HSE06 gives Zr2TiN4 (Pnma) a calculated least direct gap of 1.28 eV, a calculated band gap with spin-orbit coupling of 1.24 eV, a density of 6.06 g/cm³ and an energy above competing phases of 125 meV/atom.